Calculated properties

With r²SCAN shifted to the HSE06 gap, we obtain for SrMnPu2N4 (space group #63) a calculated E_onset − E_g of 0.04 eV, a photon energy hν at the 10 per micron onset of direct absorption of 1.36 eV, an α_dir(589 nm) of 34 per μm and an ideal solar cell efficiency η (thickness L = 0.5 μm, direct absorption) of 32.2 %.
With r²SCAN shifted to the HSE06 gap, we obtain for PbYAgS3 (space group #12) a calculated E_onset − E_g of 0.32 eV, a photon energy hν at the 10 per micron onset of direct absorption of 3.02 eV, an α_dir(589 nm) of 0.36 per μm and an ideal solar cell efficiency η (thickness L = 0.5 μm, direct absorption) of 15.3 %.
Calculations on KPb2LaSe4 (space group #10) with r²SCAN shifted to the HSE06 gap with spin–orbit coupling yield a calculated E_onset − E_g of 0.39 eV, a photon energy hν at the 10 per micron onset of direct absorption of 2.39 eV, an α_dir(589 nm) of 5.3 per μm and an ideal solar cell efficiency η (thickness L = 0.5 μm, direct absorption) of 24.8 %.
With r²SCAN+rVV10 shifted to the HSE06 gap, we obtain for C10H8N4I4 (space group #2) a calculated E_onset − E_g of 0.00 eV, a photon energy hν at the 10 per micron onset of direct absorption of 2.30 eV and an ideal solar cell efficiency η (thickness L = 0.5 μm, direct absorption) of 22.6 %.
With r²SCAN+rVV10 shifted to the HSE06 gap, we obtain for Cu3PdCl8 (space group #12) a calculated E_onset − E_g of 0.61 eV, a photon energy hν at the 10 per micron onset of direct absorption of 3.03 eV, an α_dir(589 nm) of 0.00 per μm and an ideal solar cell efficiency η (thickness L = 0.5 μm, direct absorption) of 7.3 %.
Calculations on Ag8Sb5As3S16 (space group #1) with r²SCAN shifted to the HSE06 gap yield a calculated E_onset − E_g of 0.07 eV, a photon energy hν at the 10 per micron onset of direct absorption of 2.51 eV, an α_dir(589 nm) of 3.4 per μm and an ideal solar cell efficiency η (thickness L = 0.5 μm, direct absorption) of 23.0 %.
Calculations on Ba2TaN3 (space group Cmcm) with r²SCAN shifted to the HSE06 gap yield a calculated E_onset − E_g of 0.59 eV, a photon energy hν at the 10 per micron onset of direct absorption of 3.34 eV, an α_dir(589 nm) of 0.00 per μm and an ideal solar cell efficiency η (thickness L = 0.5 μm, direct absorption) of 4.8 %.
With r²SCAN shifted to the HSE06 gap, we obtain for Ag2SiS3 (space group #9) a calculated E_onset − E_g of 0.26 eV, a photon energy hν at the 10 per micron onset of direct absorption of 3.47 eV, an α_dir(589 nm) of 0.00 per μm and an ideal solar cell efficiency η (thickness L = 0.5 μm, direct absorption) of 8.2 %.
Calculations on C26H6F10N2 (space group #2) with r²SCAN+rVV10 shifted to the HSE06 gap yield a calculated E_onset − E_g of 0.05 eV, a photon energy hν at the 10 per micron onset of direct absorption of 3.58 eV, an α_dir(589 nm) of 0.00 per μm and an ideal solar cell efficiency η (thickness L = 0.5 μm, direct absorption) of 1.1 %.
Calculations on K2As3 (space group #69) with r²SCAN+rVV10 shifted to the HSE06 gap yield a calculated E_onset − E_g of 0.05 eV, a photon energy hν at the 10 per micron onset of direct absorption of 1.43 eV, an α_dir(589 nm) of 28 per μm and an ideal solar cell efficiency η (thickness L = 0.5 μm, direct absorption) of 24.3 %.
Calculations on ScPSe3S (space group #2) with r²SCAN+rVV10 shifted to the HSE06 gap yield a calculated E_onset − E_g of 0.33 eV, a photon energy hν at the 10 per micron onset of direct absorption of 3.11 eV, an α_dir(589 nm) of 0.40 per μm and an ideal solar cell efficiency η (thickness L = 0.5 μm, direct absorption) of 15.9 %.
With r²SCAN+rVV10 shifted to the HSE06 gap, we obtain for Ca2GeSe4 (space group #40) a calculated E_onset − E_g of 0.74 eV, a photon energy hν at the 10 per micron onset of direct absorption of 3.51 eV, an α_dir(589 nm) of 0.00 per μm and an ideal solar cell efficiency η (thickness L = 0.5 μm, direct absorption) of 2.7 %.
Calculations on Rb4BiNp3Te8 (space group #166) with r²SCAN+rVV10 shifted to the HSE06 gap yield a calculated E_onset − E_g of 0.07 eV, a photon energy hν at the 10 per micron onset of direct absorption of 2.48 eV, an α_dir(589 nm) of 4.3 per μm and an ideal solar cell efficiency η (thickness L = 0.5 μm, direct absorption) of 24.6 %.
With r²SCAN+rVV10 shifted to the HSE06 gap, we obtain for CsThS3 (space group #12) a calculated E_onset − E_g of 0.64 eV, a photon energy hν at the 10 per micron onset of direct absorption of 4.11 eV, an α_dir(589 nm) of 0.00 per μm and an ideal solar cell efficiency η (thickness L = 0.5 μm, direct absorption) of 2.0 %.
Calculations on InTiIrO6 (space group #102) with r²SCAN shifted to the HSE06 gap yield a calculated E_onset − E_g of 0.16 eV, a photon energy hν at the 10 per micron onset of direct absorption of 2.08 eV, an α_dir(589 nm) of 14 per μm and an ideal solar cell efficiency η (thickness L = 0.5 μm, direct absorption) of 26.1 %.
With r²SCAN shifted to the HSE06 gap, we obtain for Ba2Pt3O8 (space group #166) a calculated E_onset − E_g of 1.03 eV, a photon energy hν at the 10 per micron onset of direct absorption of 4.48 eV, an α_dir(589 nm) of 0.00 per μm and an ideal solar cell efficiency η (thickness L = 0.5 μm, direct absorption) of 10.0 %.
Calculations on Ba2AuP3 (space group #14) with r²SCAN+rVV10 shifted to the HSE06 gap yield a calculated E_onset − E_g of 0.14 eV, a photon energy hν at the 10 per micron onset of direct absorption of 1.50 eV, an α_dir(589 nm) of 34 per μm and an ideal solar cell efficiency η (thickness L = 0.5 μm, direct absorption) of 25.5 %.
With r²SCAN shifted to the HSE06 gap, we obtain for Sr5Mo2N7 (space group #2) a calculated E_onset − E_g of 0.21 eV, a photon energy hν at the 10 per micron onset of direct absorption of 3.63 eV, an α_dir(589 nm) of 0.10 per μm and an ideal solar cell efficiency η (thickness L = 0.5 μm, direct absorption) of 15.0 %.
With r²SCAN shifted to the HSE06 gap, we obtain for Ag2NiMn2S6 (space group #12) a calculated E_onset − E_g of 0.09 eV, a photon energy hν at the 10 per micron onset of direct absorption of 1.24 eV, an α_dir(589 nm) of 25 per μm and an ideal solar cell efficiency η (thickness L = 0.5 μm, direct absorption) of 29.9 %.
Calculations on SmScSe3 (space group #63) with r²SCAN shifted to the HSE06 gap (remark: 4f levels left out) yield a calculated E_onset − E_g of 1.02 eV, a photon energy hν at the 10 per micron onset of direct absorption of 2.76 eV, an α_dir(589 nm) of 4.4 per μm and an ideal solar cell efficiency η (thickness L = 0.5 μm, direct absorption) of 9.5 %.
Calculations on LiPuBr6 (space group #12) with r²SCAN+rVV10 shifted to the HSE06 gap yield a calculated E_onset − E_g of 0.16 eV, a photon energy hν at the 10 per micron onset of direct absorption of 1.66 eV, an α_dir(589 nm) of 9.0 per μm and an ideal solar cell efficiency η (thickness L = 0.5 μm, direct absorption) of 28.4 %.
With r²SCAN+rVV10 shifted to the HSE06 gap, we obtain for Sc2PuCl6 (space group #12) a calculated E_onset − E_g of 0.06 eV, a photon energy hν at the 10 per micron onset of direct absorption of 1.50 eV, an α_dir(589 nm) of 24 per μm and an ideal solar cell efficiency η (thickness L = 0.5 μm, direct absorption) of 19.6 %.
With r²SCAN shifted to the HSE06 gap, we obtain for La2NpN4 (space group #55) a calculated E_onset − E_g of 0.67 eV, a photon energy hν at the 10 per micron onset of direct absorption of 2.93 eV, an α_dir(589 nm) of 0.00 per μm and an ideal solar cell efficiency η (thickness L = 0.5 μm, direct absorption) of 9.1 %.
With r²SCAN shifted to the HSE06 gap, we obtain for Ca2RuP4 (space group #61) a calculated E_onset − E_g of 0.21 eV, a photon energy hν at the 10 per micron onset of direct absorption of 1.59 eV, an α_dir(589 nm) of 29 per μm and an ideal solar cell efficiency η (thickness L = 0.5 μm, direct absorption) of 27.1 %.